According to r²SCAN, Al2VNb in I4/mmm has a magnitude of the V quadrupole coupling constant of 4.99 MHz, a highest pure quadrupole resonance frequency of vanadium of 1.07 MHz, a principal EFG component Vzz at the Al site of -2.47 ×10²¹ V/m², an EFG asymmetry (Al) of 0.01, a magnitude of the Al quadrupole coupling constant of 8.76 MHz and a highest pure quadrupole resonance frequency of aluminum of 2.63 MHz. According to r2SCAN+U, Bi2ScCrO6 in P21/c has a magnitude of the Sc quadrupole coupling constant of 2.80 MHz, a highest pure quadrupole resonance frequency of scandium of 0.556 MHz, a principal EFG component Vzz at the Cr site of 0.38 ×10²¹ V/m², an EFG asymmetry (Cr) of 0.52, a magnitude of the Cr quadrupole coupling constant of 1.38 MHz and a highest pure quadrupole resonance frequency of chromium of 0.721 MHz. According to r2SCAN+rVV10, C26H34I2N6Ni in P-1 has a magnitude of the I quadrupole coupling constant of 828 MHz and a highest pure quadrupole resonance frequency of iodine of 245 MHz. According to r2SCAN+U+rVV10, InVF2 in R-3m has a magnitude of the V quadrupole coupling constant of 1.61 MHz, a highest pure quadrupole resonance frequency of vanadium of 0.343 MHz, a principal EFG component Vzz at the F site of -3.54 ×10²¹ V/m² and an EFG asymmetry (F) of 0.09. According to r2SCAN+U+rVV10, MoOF in C2/m has a magnitude of the O quadrupole coupling constant of 2.93 MHz, a highest pure quadrupole resonance frequency of oxygen of 0.868 MHz, a principal EFG component Vzz at the F site of -5.15 ×10²¹ V/m² and an EFG asymmetry (F) of 0.38. According to r2SCAN+rVV10, CrNa2SbTe4 in P2/m has a magnitude of the Sb quadrupole coupling constant of 34.7 MHz and a highest pure quadrupole resonance frequency of antimony of 10.3 MHz. According to r2SCAN+rVV10, CsCmS2 in R-3m has a magnitude of the S quadrupole coupling constant of 0.281 MHz and a highest pure quadrupole resonance frequency of sulfur of 0.141 MHz. According to r2SCAN+rVV10, C16H12Cl2F2N2 in P21/c has a magnitude of the Cl quadrupole coupling constant of 71.2 MHz, a highest pure quadrupole resonance frequency of chlorine of 35.7 MHz, a principal EFG component Vzz at the F site of 27.6 ×10²¹ V/m² and an EFG asymmetry (F) of 0.18. According to r²SCAN, NaBi3O4Cl2 in Amm2 has a magnitude of the O quadrupole coupling constant of 4.32 MHz and a highest pure quadrupole resonance frequency of oxygen of 1.29 MHz. According to r²SCAN, AlInSc3 in Cmcm has a magnitude of the Al quadrupole coupling constant of 8.91 MHz and a highest pure quadrupole resonance frequency of aluminum of 2.67 MHz. At the r2SCAN+rVV10 level, SrCuScTeSe2 in Cmcm shows a magnitude of the Cu quadrupole coupling constant of 8.87 MHz, a highest pure quadrupole resonance frequency of copper of 4.51 MHz, a principal EFG component Vzz at the Sc site of 0.94 ×10²¹ V/m², an EFG asymmetry (Sc) of 0.06, a magnitude of the Sc quadrupole coupling constant of 4.98 MHz and a highest pure quadrupole resonance frequency of scandium of 1.07 MHz. According to r2SCAN+rVV10, TlRbCs2Br6 in P2_1/c has a magnitude of the Rb quadrupole coupling constant of 4.50 MHz, a highest pure quadrupole resonance frequency of rubidium of 2.50 MHz, a principal EFG component Vzz at the Tl site of 2.60 ×10²¹ V/m² and an EFG asymmetry (Tl) of 0.66. At the r²SCAN level, ScRuIrGa in Pmmm shows a magnitude of the Ru quadrupole coupling constant of 46.1 MHz, a highest pure quadrupole resonance frequency of ruthenium of 12.5 MHz, a principal EFG component Vzz at the Ga site of 3.57 ×10²¹ V/m², an EFG asymmetry (Ga) of 0.70, a magnitude of the Ga quadrupole coupling constant of 14.8 MHz and a highest pure quadrupole resonance frequency of gallium of 7.96 MHz. At the r²SCAN level, Sn2AgPdLa in P4/nmm shows a magnitude of the Pd quadrupole coupling constant of 18.6 MHz, a highest pure quadrupole resonance frequency of palladium of 5.58 MHz, a principal EFG component Vzz at the Ag site of -3.44 ×10²¹ V/m² and an EFG asymmetry (Ag) of 0.00. At the r2SCAN+rVV10 level, Ba2GaAsO in P21/m shows a magnitude of the As quadrupole coupling constant of 89.5 MHz, a highest pure quadrupole resonance frequency of arsenic of 47.6 MHz, a principal EFG component Vzz at the O site of 4.74 ×10²¹ V/m², an EFG asymmetry (O) of 0.42, a magnitude of the O quadrupole coupling constant of 2.94 MHz and a highest pure quadrupole resonance frequency of oxygen of 0.853 MHz. According to r²SCAN, Al6GaSc in Cmmm has a magnitude of the Ga quadrupole coupling constant of 19.5 MHz and a highest pure quadrupole resonance frequency of gallium of 9.79 MHz.